At the rev-vdW-DF2 level, the reaction AlH3(N(CH3)3)* → AlH3* + N(CH3)3* on Al/Sc-terminated Al3Sc(111) precovered with 2.5 (MeCp) per nm² (cell cross-section 2.03 nm^2) (remark: this method missed its lab check on clean surfaces' barriers; the surface itself rearranges; the layer rearranges into a higher form than its reference, and a lower one may exist; may include a further rebuilding of the surface) shows an energy of the transition state relative to the gas-phase reactant of -0.32 eV. According to RPBE on r2SCAN geometries, In migration by the vacancy mechanism in TiB2 (P6/mmm) (on Ti's site, paired with a vacancy of Ti) (remark: not checked against measurements; may not be converged with the cell's size) has a solute-vacancy binding energy (positive if they attract) of 0.24 eV. At the LAK on r2SCAN geometries level, an O atom (neighbours Zn at 1.86 Å (which has 4 O), Zn at 1.98 Å (3 O), In at 2.07 Å (5 O); 2.67 Å from the defect) at interstitial H (charge -1; as H on metal; nearest metals Zn at 1.6 Å, In at 2.2 Å, Zn at 2.4 Å, Zn at 3.1 Å and In at 3.3 Å) in amorphous In-Zn oxide (In:Zn = 1:2) (remark: such values missed their lab check; a learned potential made the glass; usually not the lowest form at this charge) shows a quadrupole coupling C_Q of ¹⁷O of 3.42 MHz and a field-gradient asymmetry η of 0.34. At the r2SCAN ΔSCF on r2SCAN+rVV10 geometries level, an F atom (bonded to 2 Hf of the surface) of reacted HF (split into F (on Hf) and H (on N)) on aminated m-HfO<sub>2</sub>(001) surface with bridging NH<sub>2</sub> and bridging OH coverages of 3.8 and 3.8 nm⁻², respectively (adsorption density 0.95 nm⁻²) (remark: not checked against measurements; the surface is metastable, as it has a lower form; other products may be lower) shows a core-level F 1s binding-energy shift (relative to F bonded to H in gaseous HF) of -4.99 eV, an initial-state part of the F 1s shift (relative to F bonded to H in gaseous HF) of -1.35 eV and a final-state (screening) part of the F 1s shift (relative to F bonded to H in gaseous HF) of -3.64 eV. According to r2SCAN with a full core hole, an O atom (neighbours Ga at 1.82 Å (which has 4 O), Zn at 1.90 Å (3 O), Zn at 1.95 Å (4 O); 3.13 Å from the defect) at an O vacancy (charge 0; the missing O was bonded to 3 Zn; nearest metals Zn at 1.6 Å, Zn at 1.7 Å, Zn at 2.1 Å, Zn at 3.0 Å and Zn at 3.0 Å) in amorphous In-Ga-Zn-O (In:Ga:Zn = 1:1:4) (broadening = 1 eV, energy calibrated to expt. ZnO peak) (remark: not checked against measurements; a learned potential made the glass) has a peak cross-section of the O K-edge absorption (1st of 3 peaks) of 0.96 Mb, a peak cross-section of the O K-edge absorption (2nd of 3 peaks) of 0.58 Mb and a peak cross-section of the O K-edge absorption (3rd of 3 peaks) of 0.56 Mb. According to PW6B95-D3(BJ)//ωB97X-D3(BJ), the homogeneous gas-phase protolytic reaction between Ta(CH<sub>3</sub>)<sub>3</sub>Cl<sub>2</sub> and HBr producing Ta(CH<sub>3</sub>)<sub>3</sub>BrCl and HCl (remark: the same calculation in ωB97M-V missed its lab check on activation energies) has an activation enthalpy at 298 K (from separated reactants, singlet path) of 45.0 kJ/mol. At the ωB97M-V/SMD//B3LYP-D4 level, Si-C scission of Si(OH)<sub>3</sub>-C<sub>2</sub>H<sub>5</sub> by HF<sub>2</sub>⁻ in water, modelling a low-k film before or after plasma exposure (cluster + 3 explicit waters, 1 mol dm⁻³ etchant, competing non-lowest path, dissociative) (remark: this method missed its lab check; rough, as a constrained structure stands in for a saddle) shows a Gibbs energy barrier at 25 °C (largest rise from the reactants or any minimum reached first) of 185.6 kJ/mol. At the PBEsol (partly with r2SCAN force constants) + T-matrix and Boltzmann transport level, Mn on Ge's site in diamond-cubic Ge (Fd-3m) (neutral, 3 unpaired electrons, 1e20 defects/cm³) (remark: the same calculation in r2SCAN missed its lab check; leaves out scattering by the defect's spin or reorientation; from a small supercell, whose images affect the defect strongly; the host's gap nearly or wholly closes in this functional) shows a mean phonon-defect scattering rate from the force-constant change alone (0.5 THz) of 0.43 ns⁻¹, a mean phonon-defect scattering rate from the force-constant change alone (1 THz) of 16 ns⁻¹, a mean phonon-defect scattering rate from the force-constant change alone (1.5 THz) of 140 ns⁻¹, a mean phonon-defect scattering rate from the force-constant change alone (2 THz) of 93 ns⁻¹, a mean phonon-defect scattering rate from the force-constant change alone (3 THz) of 72 ns⁻¹ and a mean phonon-defect scattering rate from the force-constant change alone (4 THz) of 12 ns⁻¹. At the PBE0-D3(BJ)/SMD//B3LYP-D4 level, the aqueous SiF<sub>3</sub>-OSi(OH)<sub>3</sub> + F⁻ reaction (Si–O cleavage, SiO<sub>2</sub> cluster model) (1 M etchant, 2 more waters treated explicitly, associative channel) (remark: this method missed its lab check; the change with temperature is unreliable) shows a log10 of the Eyring rate per bond in s⁻¹ (80 °C, 1 mol/L of etchant) of 5.3. At the PBEsol ΔSCF on r2SCAN geometries level, the Ca<sub>Ga</sub>–Li<sub>Ga</sub> complex in beta-gallium(III) oxide (charge -1, on the Ga site with 4 O at 1.84 to 1.87 Å and the Ga site with 6 O at 1.94 to 2.07 Å, atom: Li with 4 O at 1.79 to 1.92 Å, part of the defect) (remark: such values missed their lab check, which had only other elements) shows a core-level Li 1s binding-energy shift (relative to Li on Ga's site at charge -2) of 0.42 eV. According to DFT-HSE06, the C<sub>O</sub>–La<sub>Al</sub> complex in alpha-aluminum oxide (R-3c) (minimum-energy configuration at every charge state) (remark: the supercell may bias an open shell's anisotropy; its two charges lie on unlike sites or axes; not checked against measurements) has a transition level above the valence band top at a hydrostatic volume change of -1.5% (0/-1) of 4.540 eV, a transition level above the valence band top at a hydrostatic volume change of +1.5% (0/-1) of 4.418 eV, a transition level above the valence band top at -2% biaxial strain in the (001) plane (0/-1) of 4.800 eV, a transition level above the valence band top at +2% biaxial strain in the (001) plane (0/-1) of 3.949 eV, a transition level above the valence band top at -1% strain under uniaxial stress along [100] in the most favourable orientation (0/-1) of 4.623 eV and a transition level above the valence band top at +1% strain under uniaxial stress along [100] in the most favourable orientation (0/-1) of 4.469 eV. At the PBE0-D3(BJ)/SMD//B3LYP-D4 with 12 explicit outer waters level, aqueous [WOCl<sub>2</sub>(OH)(H<sub>2</sub>O)<sub>2</sub>] + H⁺ + e⁻ ⇌ [WCl<sub>2</sub>(OH)<sub>2</sub>(H<sub>2</sub>O)<sub>2</sub>] (remark: the method's mean absolute error on like measurements is 0.19 V) shows a standard reduction potential vs SHE of -0.57 V. At the r2SCAN+rVV10//rev-vdW-DF2 level, the reaction Ir(Me-amd)(CO)2* → Ir(CO)2* + Me-amd* on Ir(111) precovered with 15.5 Zn per nm² (1.61 nm² cell, Me-amd: N,N'-dimethylacetamidinate) (remark: the same calculation in rev-vdW-DF2 missed its lab check on clean surfaces' barriers; DFT didn't follow the whole path) shows an activation barrier from the adsorbed reactant of 0.36 eV, an energy of the transition state relative to the gas-phase reactant of -1.41 eV and an energy of the transition state less that on the clean surface, both relative to the gas of 2.30 eV. According to r2SCAN on HSE06 geometries, the Cl<sub>O</sub>–Ga<sub>Zr</sub> complex in m-zirconium dioxide (charge -1, spin 1/2, on the O site with 3 Zr at a mean 2.09 Å, about C1 symmetry, nucleus: Zr with 6 O at 2.12 to 2.29 Å and 1 Cl at 2.51 Å, with the most spin) (remark: hardly checked against measurements for such a metal; this charge is never the stable one; the orbital term is left out, and may be large; the isotropic part lacks core polarization; in a test radical the isotropic part was over 25% off the all-electron value) has an axial ⁹¹Zr hyperfine coupling b (A∥ = a + 2b) of -8.89 MHz. According to G0W0@ωB97X-D3(BJ)//ωB97X-D3(BJ), gaseous GaMe2(NHtBu) (name: (tert-butylamido)dimethylgallium) (remark: not checked against measurements) has a binding energy of occupied level 8 (counted from the highest, with levels of like energy grouped) of 13.7 eV, a binding energy of occupied level 9 (counted from the highest, with levels of like energy grouped) of 14.0 eV, a binding energy of occupied level 10 (counted from the highest, with levels of like energy grouped) of 14.4 eV, a binding energy of occupied level 11 (counted from the highest, with levels of like energy grouped) of 15.1 eV, a binding energy of occupied level 12 (counted from the highest, with levels of like energy grouped) of 15.5 eV and a binding energy of occupied level 13 (counted from the highest, with levels of like energy grouped) of 15.9 eV. According to rev-vdW-DF2 on r2SCAN+rVV10 geometries, the reaction In-O + NH3 → In-NH2 + H-O of one molecule with one In-O bond in a-In<sub>2</sub>O<sub>3</sub> (reacting bond 2.15 Å, picked for a low product, attacked In CN(O) = 6, leaving O CN(In) = 4, angles to the bond 95°/103°/124°) (remark: the same calculation in r2SCAN+rVV10 missed its lab check on reaction energies; a learned potential made the glass; other bonds change too; the search is unsure in glasses with a metal) has a reaction energy (from the free gas and the empty glass, negative if favourable) of 0.54 eV. According to HSE06 on r2SCAN+rVV10 geometries, 2H-MoS<sub>2</sub> (P63/mmc) substitutionally doped with niobium to 5.8×10²⁰ cm⁻³ (3.12% of the molybdenum sites) (layered bulk crystal, periodic neutral dopants, pristine r2SCAN+rVV10 cell, no SOC) (remark: not checked against measurements) has a Fermi level below the valence band edge (undoped host with as many holes in jellium) of 0.356 eV. At the DFT-r2SCAN level, a self-supporting film (orientation (112), thickness 0.66 nm) of tetragonal niobium phosphide (I4<sub>1</sub>md) (thickness: 6 atomic layers, termination: asymmetric (Nb on top), adsorbate: N (ordered, top side only), coverage: 3.4 atoms/nm²) (remark: not checked against measurements; magnetic here, unlike the bulk, perhaps spuriously) shows an adsorption energy per N atom (against ½ N2, negative if bound, without zero-point energy) of -0.93 eV. At the PBE0-D3(BJ) on r2SCAN+rVV10 geometries level, the reaction Sn-O + HF → Sn-F + H-O of one molecule with one Sn-O bond in a-ZnSnO<sub>3</sub> (for one 2.05 Å Sn–O bond chosen for its low-energy transition state, attacked Sn coordinated by 6 O, leaving O by 3 Sn, Sn–O–Sn angles 109° and 144° to that bond) (remark: barely checked against measurements; a learned potential made the glass; probably about 0.2 eV too low, to judge by coupled cluster on molecules; the search is unsure in glasses with a metal; the attacked bond doesn't fully break; the energy may include a settling of the glass) shows a transition-state energy (relative to the free gas and the empty glass) of 0.16 eV. At the DFT-r2SCAN level, a T4-type C adatom (directly above a second-layer C) with a dangling bond backed by three Si, near SiO<sub>2</sub> on the polar faces of 4H-SiC (0.5 Å into the amorphous SiO2 from interface 1, the Si face, (0001), of 4H-SiC against SiO2, total charge 0, reaction: C• + HF → C-F + H) (remark: one path at one site in one model; a route with other bond changes is lower; the released atom ends up bonded, not free; an end point may not be fully relaxed; the climb out of an intermediate well exceeds this barrier; more than one step, with one saddle converged; not checked against measurements) shows a reverse barrier of 1.93 eV. According to DD-PBE0 on HSE06 geometries, the Hf<sub>Al</sub>–Ti<sub>Al</sub> complex in wurtzite aluminum nitride (charge 0, spin 1, about C1 symmetry, nucleus: Al with 4 N at 1.85 to 1.90 Å, 3.15 Å from the atom with the most spin) (remark: the isotropic part lacks core polarization) has an isotropic ²⁷Al hyperfine coupling a of 20.1 MHz and an axial ²⁷Al hyperfine coupling b (A∥ = a + 2b) of 1.18 MHz. According to DFT-r2SCAN, an O atom (bonded to 2 Ga and 1 Zn at 1.84 to 1.89 Å) in non-crystalline Ga-Zn oxide of metal composition Ga:Zn = 2:1 (quenched structure 8, no defects) (remark: such values missed their lab check; a learned potential made the glass) has a quadrupole coupling C_Q of ¹⁷O of 4.68 MHz and a field-gradient asymmetry η of 0.21. At the ωB97M-V/SMD//B3LYP-D4 with no outer waters level, the aqueous species Ce(C<sub>2</sub>H<sub>3</sub>O<sub>3</sub>)(H<sub>2</sub>O)<sub>7</sub>²⁺ (dodecahedral, doublet, ligand bound by 1 carboxyl O, protonated at alcohol O; ligand, in any protonation state: glycolate) shows a HOMO energy of -9.179 eV, a LUMO energy (may be a diffuse state) of 0.238 eV, a continuum solvation energy of -1020.6 kJ/mol and a dipole moment (about the center of mass) of 24.91 D. At the LAK on r2SCAN geometries level, an O atom (bonded to 1 In and 2 Ga; 2.60 Å from the defect) at an O vacancy with one H 2.3 Å away (charge -1; as H on metal; the missing O was bonded to 2 In and 1 Ga; the metals nearest to the vacant site are Ga at 1.4 Å, In at 1.8 Å, In at 2.2 Å, Ga at 3.3 Å and Zn at 3.5 Å) in a-InGaZnO<sub>4</sub> model prepared by cooling at 3 K/ps (remark: such values missed their lab check; a learned potential made the glass; metals trap two of the electrons, and in HSE06 such forms are almost never as stable as charge +1) shows a quadrupole coupling C_Q of ¹⁷O of 4.18 MHz.